According to PBEsol, a neutral As_Co center in YHfCoAs2 [P63mc] (vs. pure elements, 30 atoms/cell) has an energy of formation of 2.33 eV. At the LDA level, a neutral Te_Pd center (site 4 of 4) in Pd9Ni2Te [P4/mmm] (vs. pure elements, 24 atoms/cell) (remark: doubtful: it includes the strain energy of another functional's geometry) shows an energy of formation of -0.83 eV. According to PBEsol, a neutral Si_Zn center in BaZn2GeSi [I4mm] (vs. pure elements, 25 atoms/cell) has an energy of formation of 0.88 eV. According to BEEF-vdW, a neutral V_Al center (next to 4 Cu and 4 Rh) in Rh3CuAl4 [Pmmm] (vs. pure elements, 32 atoms/cell) has an energy of formation of 1.98 eV. According to MS-B86bl, a neutral V_Ag center in AgInBi [F-43m] (vs. pure elements, 24 atoms/cell) has an energy of formation of 0.19 eV. At the PBEsol level, a neutral S vacancy (site 3 of 5) in Cd2Zn6S5Se3 [P3m1] (48-atom cell, from the pure elements) shows an energy of formation of 3.80 eV. At the SOGGA11 level, a neutral H interstitial in BaAu2GaAl [I-4m2] (25-atom cell, from the pure elements) (remark: doubtful: it includes the strain energy of another functional's geometry) shows an energy of formation of -0.01 eV. According to MS-B86bl, a neutral I vacancy (5-fold site) in Li2MgI4 [Cmmm] (42-atom cell, from the pure elements) (remark: doubtful: it includes the strain energy of another functional's geometry) has an energy of formation of 3.07 eV. At the PET-OMat-S (machine-learned potential) level, a neutral V_Hf center (next to 12 Fe, 3 Hf and 1 Ta) in Hf2ZrTaFe8 [P3m1] (vs. pure elements, 36 atoms/cell) shows an energy of formation of 2.82 eV. According to TM, a neutral V_I center in LiH2SeI [Pmma] (vs. pure elements, 40 atoms/cell) (remark: doubtful: it includes the strain energy of another functional's geometry) has an energy of formation of 3.00 eV. According to rev-vdW-DF2, a neutral He_i center in In6GaAlN8 [P3m1] (vs. pure elements, 32 atoms/cell) (remark: doubtful: it includes the strain energy of another functional's geometry) has an energy of formation of 1.20 eV. At the HSE06 level, a neutral N_i center in Ca2MgCu2 [P-3m1] (vs. pure elements, 30 atoms/cell) (remark: doubtful: it includes the strain energy of another functional's geometry) shows an energy of formation of -1.30 eV. According to HSE06, a neutral Sc-on-Y antisite in Y2Sc2O [P4/mmm] (30-atom cell, from the pure elements) (remark: doubtful: it includes the strain energy of another functional's geometry) has an energy of formation of 0.32 eV. At the PBEsol level, a neutral V_Mo center (next to 8 Mo) in WMo8 [I4/mmm] (in the tungsten-rich limit, using a cell of 27 atoms) (remark: doubtful) shows an energy of formation of 3.13 eV. At the rVV10 level, a neutral Hf vacancy in HfBr2I2 [P2/c] (30-atom cell, from the pure elements) shows an energy of formation of 7.36 eV. According to PBEsol, a neutral N_i center in BaTa5O8 [P4/m] (vs. pure elements, 28 atoms/cell) has an energy of formation of -0.64 eV.